DFT results

nitrogen vacancy near the Al$_{2}$SiO$_{5}$/GaN(0001) interface, 0.8 Å into the GaN from interface 2, the N face, (000-1), of GaN against Al2SiO5, total charge +1, reaction: among the atoms of the N vacancy + H2, a step that breaks Ga-H and Si-H and forms Ga-H and Si-H
functional: HISS
remark: one path at one site in one model; a more direct path may be much lower; not checked against measurements
forward energy barrier: 1.13 eV
reverse activation energy: 1.13 eV

O vacancy near the interface of SiO$_{2}$ on polar GaN surfaces, 1.1 Å into the amorphous SiO2 from interface 2, the N face, (000-1), of GaN against SiO2, total charge 0, reaction: Si-Si + H2O → Si-OH + H-Si
functional: r2SCAN+rVV10
remark: one path at one site in one model; an end point may not be fully relaxed; not checked against measurements
forward energy barrier: 1.98 eV